First-principles data

r²SCAN+rVV10 gives yellow indium triiodide a net magnetic moment μ of 0.0 Bohr magnetons per atom.

DFT (r2SCAN) predicts that CsNb3O6(SeO3)(TeO3) [P6_3] has a calculated lowest direct bandgap of 3.77 eV.

r²SCAN+rVV10 gives RbBiS2 [P21/c] a pressure coefficient of the mean refractive index of 44.79 10⁻³ per GPa, a stress-optical constant C_max of 61.37 per TPa, a maximum M_2 (longitudinal acoustic mode) of 195.8 10⁻¹⁵ s³/kg and a maximum Brillouin figure of merit n⁷p²/(ρv) of 1419 10⁻⁹ m² s/kg.

PBE0 gives HgZnPO4 [P-1] an E_g^PBE0 of 5.18 eV.

derived from G0W0@r²SCAN (with r²SCAN's spin-orbit coupling added) gives Ca3AsH3 [Pm-3m] a calculated absolute difference between the G0W0+SOC band gap and 0.95 eV of 3.33 eV.

DFT (r2SCAN) predicts that AgHg2Pt3Se6 [P-3m1] has a density ρ of 9.99 g/cm³, a decomposition energy ΔE_d (compound minus competing phases) of 35 meV per atom, an E_coh of 3.34 eV per atom and a total DOS at the Fermi energy of 0.36 per eV per atom.

DFT (r2SCAN) gives KLiAl2Te4 [I-4] a density ρ of 3.75 g/cm³, a decomposition energy ΔE_d (compound minus competing phases) of 76 meV per atom and an E_coh of 3.17 eV per atom.

r²SCAN+rVV10 predicts that LiGeBr3 [R-3] has a heat of formation of -1.0 eV per atom.

a calculation of effective masses (r²SCAN on HSE06's structure, without spin-orbit coupling) predicts that MgGa2N2 [R-3m] has an effective hole mass m_h* along the direction of smallest mass of 0.18 m₀, a maximum eigenvalue of the hole effective-mass tensor of 6.54 m₀, an energy separation to the next band at the valence band maximum of 0.81 eV, a closest approach in energy of the next band to the lowest conduction band in the vicinity of the CBM of 3.13 eV and a closest approach in energy of the top valence band to the next lower band around the VBM of 0.71 eV.

r²SCAN+rVV10 gives SrP2O6 (strontium metaphosphate) [P2_1/c] a density ρ of 3.24 g/cm³, a decomposition energy ΔE_d (compound minus competing phases) of 52 meV per atom and an E_coh of 5.63 eV per atom. When SrP2O6 (amorphous) is measured, the density is 3.15 g/cm³ (melt-quenched glass).

DFT (r2SCAN) gives K3TlO2 [Imm2] (temperature: 300) a largest principal value of the r2SCAN BTE lattice thermal conductivity tensor at room temperature of 1.08 W/(m K), a 300 K lattice thermal conductivity (LTC) in the lowest-κ direction from r2SCAN Boltzmann transport calculations of 0.80 W/(m K), a κ_L,max/κ_L,min at room temperature (r2SCAN, BTE) of 1.35, an isotope-pure κ_ph at room temperature, averaged over directions (BTE, r2SCAN) of 0.94 W/(m K), a mode-averaged phonon linewidth normalized by frequency at room temperature with the r2SCAN meta-GGA of 7.3 % and an off-diagonal share of κ_lat at room temperature with the r2SCAN meta-GGA of 18 %.

r²SCAN+rVV10 predicts that Li5Al6H5 [I4/mmm] has a density ρ of 1.85 g/cm³, a decomposition energy ΔE_d (compound minus competing phases) of 73 meV per atom, an E_coh of 2.87 eV per atom and a total DOS at the Fermi energy of 0.16 per eV per atom.